Simulation summary

Q: What does HSE give for TaW4MoAs6 [P3m1]?
A: The computed band-gap energy is 0.00 eV.

Task: estimate the DD-r2SCANH result for monoclinic GeIBr₂ [C2/m] (pressurized to 3 GPa).
Answer: computed band-gap energy 3.60 eV

Q: What does MGGAC give for tetragonal MgTiRh₄Zn₂ [P4/mmm] (applied [100]–[001] shear of +1.2%)?
A: The computed band-gap energy is 0.00 eV.

Q: What does r2SCANh give for C6H14N8NiO2 [P21/c]?
A: The computed band-gap energy is 2.43 eV.

Q: What does HSE give for hexagonal Ni₃In₂Bi [P6̄m2]?
A: The computed band-gap energy is 0.00 eV.

Task: estimate the mBEEF result for ε1-Cu₃Ge [Pmmn].
Answer: computed band-gap energy 0.00 eV

Task: estimate the HLE17 result for Mg2Pb2SnSe5 [I4/mmm] (at 4 GPa).
Answer: computed band-gap energy 0.74 eV

Task: estimate the LDA+SOC result for B2 CoFe [Pm-3m] (+1.5% biaxial strain in the (110) plane).
Answer: computed band-gap energy 0.00 eV
When unstrained CoFe (phase not stated) is measured, the band gap is 0 eV (metallic, no gap).